Calculated properties

Cu2CdSiS4 in Pmn21, Se substituting for Cu, 1 in 8 | r2SCAN | total spin magnetic moment of the cell: 0.996 μB | largest local spin magnetic moment μ_spin: 0.210 μB
InGaSTe in Pm, no. 6, bismuth substitutional on tellurium (Bi_Te) (4-fold site), site fraction 1/8 | SCAN+rVV10 (remark: doubtful: the moment doesn't fit the electron count, so bands are partly filled on this k-mesh) | total spin magnetic moment of the cell: 0.762 μB | largest local spin magnetic moment μ_spin: 0.082 μB
Zn2SnSiN4 in I-4, no. 82, iron substitutional on tin (Fe_Sn), site fraction 1/5 | LDA | total spin magnetic moment of the cell: 4 μB | largest local spin magnetic moment μ_spin: 3.294 μB
FeSi-type RuSi in P213, Se substituting for Ru, 1 in 16 | r2SCAN | total spin magnetic moment of the cell: 2 μB | largest local spin magnetic moment μ_spin: 0.223 μB
reidite (ZrSiO4) in I41/a, Ir substituting for Si, 25% Ir | N12 | total spin magnetic moment of the cell: 1 μB | largest local spin magnetic moment μ_spin: 0.597 μB
2H-MoTe2 in P6_3/mmc, no. 194, aluminum substitutional on molybdenum (Al_Mo), site fraction 1/8 | r²SCAN+rVV10 (remark: doubtful: the moment doesn't fit the electron count, so bands are partly filled on this k-mesh) | total spin magnetic moment of the cell: 2.75 μB | largest local spin magnetic moment μ_spin: 0.706 μB
beta-Li3TaO4 in C2/c, Co substituting for Li (site 3 of 3), 1 in 12 | PBEsol | total spin magnetic moment of the cell: 2 μB | largest local spin magnetic moment μ_spin: 1.910 μB
GaAl7N8 in Fmm2, neutral N vacancy (site 2 of 5), 64-atom cell | LDA | total spin magnetic moment of the cell: 1 μB | largest local spin magnetic moment μ_spin: 0.306 μB
TiGe3O8 in Pmmm, no. 47, antimony substitutional on germanium (Sb_Ge) (site 2 of 3), site fraction 1/9 | optB86b-vdW (remark: doubtful) | total spin magnetic moment of the cell: 0.001 μB | largest local spin magnetic moment μ_spin: 0.000 μB
BaTa2As2O11 in R-3m, no. 166, germanium substitutional on arsenic (Ge_As), dopant: Ge, 12.5% | sX-LDA | total spin magnetic moment of the cell: 1 μB
monoclinic Y2O3 in C2/m, no. 12, germanium substitutional on oxygen (Ge_O) (site 3 of 5), site fraction 1/27 | PBEsol | total spin magnetic moment of the cell: 2 μB | largest local spin magnetic moment μ_spin: 0.690 μB
titanite-type CaGe2O5 in C2/c, no. 15, sodium substitutional on calcium (Na_Ca), site fraction 1/4 | r²SCAN+D3(BJ)-ATM | total spin magnetic moment of the cell: 1 μB | largest local spin magnetic moment μ_spin: 0.708 μB
Pb2MoO5 in C2/m, F substituting for O (site 3 of 4), 1 in 20 | r²SCAN+rVV10 | total spin magnetic moment of the cell: 1 μB
K2IrF6 (potassium iridium fluoride) in P-3m1, no. 164, neutral fluorine self-interstitial (F_i), supercell size: 27 atoms | r2SCAN | total spin magnetic moment of the cell: 2 μB | largest local spin magnetic moment μ_spin: 0.592 μB
Ti-Mn-Co-Sn compound TiMnCoSn in F-43m, no. 216, neutral manganese antisite on the cobalt site (Mn_Co), supercell size: 32 atoms | r²SCAN+rVV10 (remark: doubtful: the moment doesn't fit the electron count, so bands are partly filled on this k-mesh) | total spin magnetic moment of the cell: 25.38 μB | largest local spin magnetic moment μ_spin: 3.275 μB
Ga3AlPAs3 in P3m1, no. 156, neutral gallium-site vacancy (V_Ga) (next to 3 As and 1 P), supercell size: 32 atoms | LDA (remark: doubtful) | total spin magnetic moment of the cell: 0.000 μB | largest local spin magnetic moment μ_spin: 0.000 μB